Simulation summary

Crystal; Symmetry; Method; ΔH_f [eV/atom]; measured
OsC2O2I2; Pbca; r2SCAN meta-GGA; -0.62; -
FeCO3; C2/c; r²SCAN+U; -1.61; FeCO3 (siderite, R-3c): formation enthalpy = -740.57 kJ/mol (298 K)
Be2Cu5B5Te12; I-4; r²SCAN+rVV10; 0.02; -
Ti2Si2O7; P-1; r²SCAN+U; -3.15; -
L12 Sn3La; Pm-3m; r2SCAN meta-GGA; -0.55; formation enthalpy = -60.6 kcal/mol, or -0.657 eV/atom (AuCu3 type)
HfSc2CaTe6; P-31m; r²SCAN+rVV10; -1.36; -
Fe2S3O12; R-3; r2SCAN meta-GGA; -1.50; formation enthalpy = -2583 kJ/mol (298.15 K)
Zn6Cd5Hg9Te4S16; P-4; r²SCAN+rVV10; -0.53; -